First-principles data

orthorhombic Zr2TiO6 (Immm) by WC (remark: doubtful: it includes the strain energy of another functional's geometry) -> formation energy -3.36 eV per atom
LiCo2 (P63/mmc), spins ferromagnetic by PBEsol -> formation energy 0.20 eV per atom
orthorhombic Nb2GeS (Imm2) by SevenNet-0 (machine-learned potential) -> formation energy -0.68 eV per atom
orthorhombic Zr2LaRbO6 (Amm2) by MACE-MPA-0 (machine-learned potential) -> formation energy -3.29 eV per atom